Relaxed structures from a DFT study of an O vacancy near the interface of HfO2/SiO2 on Si(001)

They can include metastable forms and reference structures, such as a clean host or a free molecule. Learned potentials proposed many of the starting structures, and made any amorphous part.

A periodic cell (H8Hf66O259Si244), relaxed in HSE06:
577
Lattice="10.8885 10.8885 0 -10.8885 10.8885 0 1.0762 -0.3654 37.9438" pbc="T T T"
O -2.561 8.11 0.207
O -8.026 13.612 0.156
O 2.864 13.607 0.152
O -2.561 18.999 0.209
Si -1.419 9.263 0.262
Si -6.85 14.736 0.289
Si 4.04 14.732 0.285
Si 2.013 17.929 0.344
Si -1.413 20.145 0.265
Si 1.602 1.728 0.42
Si 2.011 7.051 0.371
Si -6.781 9.383 0.418
Si 4.112 9.387 0.426
Si 1.605 12.611 0.419
Si -3.682 6.973 0.492
Si -3.678 17.858 0.495
Si -1.707 3.57 0.617
Si -3.374 12.684 0.575
Si 7.51 12.681 0.575
Si -1.704 14.46 0.618
Si 0.249 8.145 1.544
Si 0.256 19.022 1.536
Si -8.056 10.937 1.615
Si 2.835 10.939 1.622
Si 3.03 5.458 1.714
Si -5.251 8.191 1.741
Si 5.641 8.189 1.744
Si -2.402 10.901 1.711
Si 8.489 10.899 1.708
Si -5.211 13.665 1.659
Si 5.678 13.665 1.661
Si 3.029 16.345 1.703
Si -2.576 5.384 1.796
Si -2.573 16.27 1.801
Si 0.106 2.76 1.853
Si 0.109 13.646 1.852
Si -1.098 6.791 2.99
Si -9.356 9.526 2.989
Si 1.532 9.531 2.995
Si -3.852 9.569 3.041
Si 7.04 9.568 3.041
Si -6.614 12.262 2.973
Si 4.276 12.264 2.977
Si -1.094 17.678 2.99
Si 1.563 4.157 3.064
Si -6.547 6.797 3.115
Si 4.345 6.798 3.121
Si 1.565 15.045 3.06
Si -1.102 1.289 3.186
Si -3.961 4.106 3.154
Si -1.101 12.177 3.186
Si -3.96 14.993 3.155
Si -2.536 2.705 4.429
Si 0.215 5.486 4.434
Si -7.973 8.187 4.377
Si -2.481 8.162 4.362
Si 2.915 8.188 4.379
Si -5.255 10.912 4.378
Si 5.635 10.912 4.378
Si -7.957 13.624 4.37
Si -2.536 13.593 4.429
Si 2.932 13.626 4.371
Si 0.218 16.373 4.433
Si -2.478 19.049 4.362
Si -5.246 5.466 4.527
Si -10.629 10.83 4.485
Si 0.259 10.833 4.489
Si -5.243 16.353 4.53
Si -1.154 4.089 5.763
Si 4.253 4.078 5.794
Si -3.831 6.833 5.793
Si 1.57 6.843 5.771
Si -6.601 9.54 5.751
Si -1.15 9.494 5.786
Si 4.289 9.541 5.752
Si -3.904 12.249 5.771
Si 6.985 12.25 5.771
Si -9.281 12.255 5.776
Si 1.608 12.258 5.778
Si -1.153 14.976 5.764
Si 4.254 14.968 5.795
Si -3.828 17.721 5.794
Si 1.571 17.731 5.771
Si -1.149 20.382 5.786
Si 0.215 2.724 7.12
Si 2.911 5.469 7.125
Si -5.226 8.189 7.127
Si 5.664 8.188 7.127
Si -7.935 10.903 7.149
Si -2.524 10.883 7.103
Si 2.954 10.904 7.149
Si 8.366 10.883 7.103
Si -5.249 13.615 7.13
Si 0.216 13.614 7.122
Si 5.639 13.616 7.13
Si 2.912 16.359 7.126
Si -2.495 5.446 7.153
Si 0.208 8.156 7.155
Si -2.493 16.334 7.153
Si 0.209 19.044 7.155
Si -1.171 1.36 8.463
Si -3.888 4.08 8.486
Si 1.561 4.112 8.478
Si -6.592 6.808 8.48
Si -1.144 6.804 8.525
Si 4.296 6.808 8.478
Si -9.316 9.527 8.487
Si -3.86 9.545 8.49
Si 1.573 9.527 8.486
Si 7.029 9.545 8.49
Si -1.171 12.248 8.463
Si -6.573 12.265 8.512
Si 4.316 12.266 8.512
Si -3.888 14.969 8.486
Si 1.562 15.001 8.479
Si -1.143 17.693 8.525
Si 2.954 2.782 9.825
Si -5.24 5.444 9.85
Si 5.649 5.444 9.849
Si -7.935 8.18 9.847
Si 2.953 8.179 9.846
Si 0.17 10.866 9.816
Si 11.058 10.867 9.816
Si -2.54 13.594 9.842
Si 8.349 13.594 9.842
Si 2.954 13.671 9.825
Si 0.211 5.439 9.873
Si -2.521 8.175 9.866
Si 8.367 8.175 9.866
Si -5.194 10.91 9.858
Si 5.695 10.91 9.858
Si 0.211 16.328 9.874
Si 1.562 1.377 11.059
Si 1.563 12.265 11.059
Si -1.203 4.083 11.183
Si -3.901 6.815 11.207
Si 1.586 6.819 11.204
Si 6.988 6.815 11.206
Si -6.532 9.532 11.187
Si 4.356 9.532 11.185
Si -1.203 14.971 11.182
Si 1.586 17.708 11.205
Si 4.316 4.104 11.258
Si -1.182 9.536 11.251
Si 9.706 9.537 11.251
Si -3.861 12.245 11.274
Si 7.027 12.245 11.274
Si 4.316 14.993 11.258
Si 0.174 2.652 12.418
Si -7.921 10.973 12.389
Si 2.968 10.972 12.387
Si 0.174 13.54 12.417
Si -2.551 5.462 12.56
Si 2.965 5.516 12.593
Si -5.206 8.179 12.622
Si 0.22 8.171 12.564
Si 5.682 8.179 12.621
Si -5.212 13.617 12.644
Si 5.676 13.617 12.645
Si -2.55 16.35 12.558
Si 2.966 16.405 12.593
Si 0.22 19.06 12.564
Si -2.557 10.847 12.684
Si 8.331 10.848 12.684
Si 1.53 4.042 13.692
Si -9.221 9.604 13.729
Si 1.668 9.603 13.728
Si 1.53 14.93 13.69
Si -1.159 6.816 13.916
Si -6.611 12.203 13.915
Si -1.102 12.209 13.91
Si 4.277 12.202 13.914
Si 9.786 12.209 13.911
Si -1.159 17.704 13.914
Si -6.636 6.922 14.038
Si 4.252 6.922 14.037
Si -3.877 15.011 14.008
Si 7.011 15.012 14.009
Si -3.883 9.478 14.138
Si 7.005 9.477 14.138
Si 0.043 5.178 15.05
Si 0.043 16.066 15.049
Si 0.562 0.184 15.147
Si 2.619 2.52 15.054
Si 0.561 11.072 15.146
Si 2.619 13.407 15.051
Si -2.166 2.967 15.169
Si -7.609 8.779 15.204
Si 3.278 8.778 15.205
Si -5.79 10.403 15.215
Si 5.097 10.402 15.215
Si -2.165 13.855 15.168
Si -5.034 5.767 15.303
Si 5.855 5.766 15.301
Si -2.647 7.844 15.455
Si 8.242 7.843 15.453
O 1.562 1.395 15.585
O -1.051 4.082 15.647
O 1.562 12.283 15.584
O -1.051 14.971 15.646
O -3.826 6.764 15.753
O 7.063 6.764 15.753
H 0.826 5.8 16.139
H 0.827 16.689 16.137
O 3.038 3.331 16.396
O 3.039 14.221 16.392
O 0.319 10.252 16.547
O -2.719 13.086 16.498
O 8.167 13.088 16.5
O 0.321 21.141 16.548
H -5.511 10.83 16.616
H 5.377 10.83 16.616
O 5.127 5.398 16.71
O 2.496 8.663 16.674
O 5.127 16.291 16.714
O 2.501 19.554 16.674
O -1.979 8.099 16.943
O -1.975 18.987 16.939
Si 1.29 9.371 17.521
Si 1.294 20.26 17.521
Si 2.579 3.393 17.945
Si 2.578 14.281 17.94
O -4.424 14.424 17.895
O 6.466 14.43 17.898
O -0.85 5.931 17.989
Si -3.03 13.609 17.996
Si 7.858 13.612 17.998
O -0.85 16.819 17.987
O 1.063 3.999 18.076
Si 5.312 4.643 18.116
O 1.061 14.885 18.07
Si 5.309 15.533 18.118
Si -1.097 7.519 18.187
O 0.339 8.26 18.208
Si -1.093 18.408 18.183
O 0.344 19.145 18.204
O -1.673 3.494 18.476
O -1.674 14.382 18.475
O 3.821 4.215 18.617
Si -0.394 4.51 18.64
O -8.232 12.802 18.562
O 2.656 12.8 18.554
O 3.818 15.102 18.615
Si -0.394 15.397 18.637
O -8.921 10.273 18.683
O 1.965 10.272 18.682
O -3.416 12.391 18.959
O 7.471 12.396 18.961
O -4.956 5.563 19.298
O 5.945 5.563 19.29
Si -8.829 11.66 19.517
Si 2.056 11.662 19.512
O -1.866 7.762 19.624
O -1.86 18.655 19.619
O 0.555 1.271 19.891
O 0.552 12.164 19.883
O -4.229 10.086 19.977
O 6.661 10.088 19.974
O -0.19 4.743 20.213
O -0.185 15.629 20.21
Si -3.36 11.445 20.252
Si 7.53 11.445 20.251
O -1.769 11.156 20.46
O 9.121 11.151 20.454
Si -4.524 5.192 20.815
Si -4.513 16.083 20.808
O -7.963 11.494 20.863
O 2.922 11.501 20.859
Si -0.504 1.038 21.061
O -3.082 4.543 21.1
Si -0.501 11.931 21.058
O -3.074 15.43 21.098
Si -1.702 7.995 21.224
Si -1.688 18.888 21.218
Hf -4.904 8.808 21.299
Hf 5.993 8.808 21.296
O -5.623 15.065 21.441
O -4.535 6.666 21.511
O 6.37 6.67 21.5
O 5.265 15.057 21.455
O -0.549 8.958 21.626
O -3.83 12.113 21.635
O 7.066 12.111 21.637
O -0.527 19.842 21.619
O 3.237 5.779 21.671
O 3.246 16.662 21.698
Hf -1.187 4.474 21.828
Hf -1.179 15.366 21.828
O -0.862 2.423 21.9
O -6.743 8.243 21.914
O 4.147 8.246 21.873
O -0.856 13.315 21.901
O -3.053 8.563 22.035
O 7.851 8.568 22.031
O -1.587 6.583 22.07
O 1.551 7.728 22.147
O -1.575 17.474 22.062
O 2.839 3.169 22.177
Si 3.874 4.39 22.198
O 2.836 14.056 22.189
Si 3.879 15.27 22.222
O 1.552 18.602 22.175
O 0.149 0.29 22.342
O 0.163 11.185 22.335
Si 3.01 7.211 22.368
Si 3.011 18.088 22.401
O -5.478 10.269 22.58
O 5.415 10.27 22.578
Hf -7.763 11.942 22.777
Hf 3.123 11.944 22.774
Hf 0.692 9.253 23.131
Hf 0.695 20.138 23.143
O 0.376 4.82 23.152
O 0.384 15.708 23.159
Hf -3.33 6.641 23.331
O -8.3 9.978 23.288
O 2.591 9.977 23.281
Hf -3.314 17.539 23.321
Hf -4.318 11.752 23.524
Hf 6.572 11.753 23.525
O -6.008 12.839 23.574
O 4.881 12.838 23.57
O 1.577 1.838 23.725
O 1.58 12.723 23.739
O -4.425 15.916 23.823
O 3.83 4.622 23.851
O -2.047 4.877 23.949
O -4.434 5.023 23.855
O 3.834 15.493 23.878
O -2.04 15.776 23.947
Hf -0.459 1.558 23.956
O 3.342 7.234 24.041
O 5.875 7.626 24.04
Hf -0.458 12.451 23.956
O -2.49 12.891 24.001
O 8.4 12.886 24.01
O -5.018 7.616 24.067
Hf -6.45 9.206 24.134
Hf 4.438 9.213 24.126
O 3.342 18.107 24.071
Hf 1.834 3.849 24.179
Hf 1.83 14.733 24.197
Hf -0.477 6.048 24.732
O 0.561 7.843 24.659
O -0.262 10.626 24.73
O 10.638 10.627 24.742
Hf -0.466 16.944 24.733
O 0.574 18.736 24.681
O -2.18 7.447 24.788
O -2.165 18.349 24.778
O -4.674 10.171 24.895
O 6.211 10.174 24.898
Hf 5.036 5.937 24.988
Hf -3.396 14.516 25.012
Hf 7.49 14.509 25.029
Hf 5.027 16.821 25.027
O -7.181 11.234 25.073
O 3.705 11.238 25.068
O 0.108 3.08 25.264
O 0.107 13.967 25.271
O 1.365 5.502 25.456
O -4.322 12.583 25.525
O 6.562 12.586 25.527
O 1.367 16.388 25.471
Hf -6.359 13.095 25.708
Hf 4.524 13.097 25.702
O 2.706 3.024 25.894
O 2.702 13.912 25.922
O -5.311 14.915 25.929
Hf 2.148 7.334 26.007
O -7.185 8.787 26.036
O 3.7 8.793 26.024
O 5.575 14.909 25.966
Hf 2.155 18.208 26.044
O 6.694 6.287 26.326
O -4.215 6.293 26.36
O 3.748 6.046 26.505
O -2.287 9.778 26.523
O 8.602 9.789 26.518
O -1.115 6.01 26.609
O -1.108 16.906 26.607
O 3.742 16.92 26.555
Hf -2.596 7.594 26.788
Hf 8.298 7.601 26.778
Hf -0.368 10.447 26.785
Hf 10.524 10.439 26.795
Hf -4.066 10.664 26.753
Hf 6.819 10.659 26.758
O 1.452 0.787 26.863
O -2.914 3.776 26.923
O 1.272 9.137 26.867
Hf -7.871 10.487 26.915
Hf 3.009 10.49 26.907
O 1.446 11.679 26.852
O -2.911 14.661 26.907
O 1.283 20.023 26.89
O -0.964 1.47 27.048
O -0.973 12.359 27.038
Hf 0.933 2.726 27.164
Hf 0.933 13.622 27.182
O -6.202 11.809 27.35
O 4.678 11.818 27.349
O -4.396 8.848 27.566
O 6.509 8.835 27.561
Hf -4.395 4.936 27.92
Hf -4.381 15.827 27.894
O -0.921 7.943 28.023
O -0.911 18.849 28.01
O 1.936 6.918 28.062
O 1.942 17.804 28.112
O -0.509 3.929 28.204
O -3.634 12.049 28.181
O 7.253 12.045 28.183
O -0.518 14.824 28.2
O 2.236 3.805 28.32
Hf -2.022 13.405 28.373
Hf 8.867 13.404 28.379
O 2.213 14.753 28.35
Hf 3.376 5.487 28.488
O -5.982 14.591 28.467
O 4.879 14.606 28.519
O -2.865 17.084 28.544
O -2.872 6.189 28.557
Hf 3.369 16.376 28.577
Hf -0.933 16.771 28.745
Hf -0.939 5.874 28.751
O 5.215 6.415 28.842
O -5.685 6.416 28.901
O -8.114 9.742 28.883
O 2.766 9.729 28.866
O -0.276 10.338 28.865
O 10.616 10.351 28.876
Hf 0.828 8.524 28.971
Hf 0.829 19.426 28.987
Hf -5.295 12.79 29.204
Hf 5.59 12.788 29.203
O 0.913 12.771 29.321
O 0.919 1.89 29.362
Hf 5.773 8.349 29.392
Hf -5.119 8.367 29.398
O -3.592 14.376 29.409
O 7.291 14.37 29.412
O 5.401 10.485 29.635
O -5.484 10.524 29.654
O -7.162 12.427 29.901
O 3.74 12.392 29.91
O 0.175 6.953 30.112
O 0.146 17.866 30.12
Hf 2.352 2.997 30.205
Hf 2.365 13.86 30.198
O -1.619 12.783 30.263
O 9.262 12.779 30.27
O 2.891 5.13 30.374
O 7.38 8.234 30.385
O -3.504 8.253 30.373
Hf -7.281 10.405 30.528
Hf 3.605 10.372 30.516
Hf 0.001 11.395 30.567
Hf 10.89 11.398 30.586
O -1.343 4.663 30.765
O -1.34 15.558 30.763
O -6.458 8.533 30.908
O 4.417 8.494 30.898
O 0.915 9.376 30.876
O 0.906 20.279 30.888
O -5.029 13.401 31.247
O 5.868 13.384 31.248
Hf 7.932 14.144 31.401
Hf -2.955 14.154 31.394
O 1.941 0.877 31.608
O 1.923 11.76 31.605
O 1.1 14.646 31.631
O 1.068 3.71 31.671
Si -3.167 8.438 31.939
Si 7.712 8.436 31.949
Si -0.3 4.517 31.979
O 3.549 14.359 31.994
Si -0.287 15.42 31.968
O 3.518 3.415 32.059
O -3.811 4.939 32.088
Hf 0.279 7.887 32.137
O -3.807 15.832 32.095
Hf 0.268 18.785 32.141
O -1.71 7.874 32.193
O 2.419 18.135 32.211
O -1.717 18.769 32.213
O 2.407 7.239 32.263
O -3.42 9.979 32.326
O 7.461 9.981 32.326
O -1.005 10.999 32.263
O 9.88 10.999 32.279
Hf 2.542 16.124 32.396
Hf 2.524 5.213 32.458
Si -6.057 13.507 32.513
Si 4.829 13.528 32.498
O 0.36 5.837 32.616
O -3.053 12.624 32.632
O 7.831 12.621 32.647
O 0.367 16.74 32.609
O -7.683 9.866 32.702
O 3.228 9.874 32.693
O -4.368 7.614 32.755
O 6.512 7.614 32.768
Hf -6.818 7.987 32.947
Si -2.467 11.161 32.923
Si 8.416 11.157 32.933
O -6.642 12.03 32.877
O 4.214 12.071 32.878
O 4.741 16.873 32.923
O 4.74 5.977 32.95
Hf 4.066 7.978 32.965
Si -8.151 11.387 32.996
Si 2.728 11.388 32.988
O -1.099 3.611 33.095
Si -4.5 5.965 33.089
Si 6.388 5.963 33.102
O -1.063 14.495 33.083
O 5.416 14.227 33.847
O 0.299 8.728 33.933
O -5.458 14.21 33.854
O 0.306 19.618 33.938
O 1.918 0.802 34.316
O 1.914 11.68 34.314
O 2.45 5.23 34.417
O 2.463 16.12 34.36
O -3.699 5.862 34.507
O -2.609 10.977 34.546
O -3.695 16.748 34.516
O 8.272 10.97 34.554
Si -0.88 14.34 34.743
Si -0.892 3.452 34.752
O 3.424 7.645 34.82
O 3.419 18.53 34.796
O 0.632 2.901 35.103
O 0.637 13.785 35.107
O -1.624 7.469 35.25
O 3.494 2.533 35.343
O -1.26 4.919 35.305
O -2.075 13.407 35.257
O 3.489 13.421 35.342
O 8.811 13.4 35.273
O -1.251 15.807 35.293
O -1.619 18.356 35.255
Si 2.453 6.479 35.438
Si -0.131 8.146 35.364
Si -5.771 13.685 35.381
Si 5.111 13.689 35.372
Si 2.456 17.355 35.406
Si -0.123 19.025 35.365
Si 1.961 1.962 35.457
Si -2.406 6.072 35.48
O -4.672 12.472 35.514
O 6.209 12.475 35.498
Si 1.962 12.839 35.456
Si -2.398 16.956 35.482
Si -3.06 12.149 35.559
Si 7.819 12.145 35.563
O 0.945 6.999 35.725
O 0.948 17.866 35.705
O -0.084 9.219 36.613
O -5.45 14.682 36.632
O 5.438 14.679 36.627
O -0.066 20.093 36.616
O 1.875 1.259 36.913
O 2.873 5.911 36.902
O 1.879 12.136 36.912
O 2.884 16.789 36.871
O -3.034 6.012 36.975
O -3.021 16.889 36.979
O -2.729 11.694 37.062
O 8.138 11.69 37.069
H -0.153 3.629 37.231
H -5.056 9.594 37.154
H 5.833 9.595 37.159
H -0.154 14.521 37.231
O -6.786 7.888 37.883
O 4.102 7.893 37.899
